Calculated properties

r2SCAN+rVV10 run on trigonal Bi2Sn2Te5 (P-3m1), at 300 K finished: median free path (heat carriers) = 11 nm, median speed (heat carriers) = 1.1 km/s, median lifetime (heat carriers) = 7.4 ps
r2SCAN+rVV10 run on monoclinic ZrTeSe4 (P2/m), at 300 K finished: median free path (heat carriers) = 46 nm, median speed (heat carriers) = 2.3 km/s, median lifetime (heat carriers) = 23 ps
r2SCAN+rVV10 run on trigonal Hf2SeS3 (P-3m1), at 600 K finished: median free path (heat carriers) = 42 nm, median speed (heat carriers) = 2.6 km/s, median lifetime (heat carriers) = 19 ps
r2SCAN run on θ-CuAl2 (I4/mcm), at 600 K finished: median free path (heat carriers) = 10 nm, median speed (heat carriers) = 3.1 km/s, median lifetime (heat carriers) = 3.0 ps
r2SCAN run on Nd2AlO3N (I4mm), at 300 K finished: median free path (heat carriers) = 39 nm, median speed (heat carriers) = 3.6 km/s, median lifetime (heat carriers) = 11 ps
r2SCAN run on orthorhombic IrIn3 (Pnma), at 300 K finished: median free path (heat carriers) = 26 nm, median speed (heat carriers) = 1.9 km/s, median lifetime (heat carriers) = 12 ps
r2SCAN+U run on monoclinic bismuth nickel manganese oxide (Bi2NiMnO6) (C2/c), at 300 K finished: median free path (heat carriers) = 23 nm, median speed (heat carriers) = 2.4 km/s, median lifetime (heat carriers) = 11 ps
r2SCAN+rVV10 run on trigonal Cr2SeS3 (P3m1), at 300 K finished: median free path (heat carriers) = 94 nm, median speed (heat carriers) = 3.3 km/s, median lifetime (heat carriers) = 20 ps